Task: estimate the DFT-PBEsol result for Pb5RuSn3 (Amm2, orthorhombic).
Answer: ΔHf 0.05 eV per atom

Q: What does BEEF-vdW give for a neutral C interstitial in Ti2In (P63/mmc) (36-atom cell, from the pure elements) (remark: doubtful: it includes the strain energy of another functional's geometry)?
A: The ΔEf is -0.74 eV.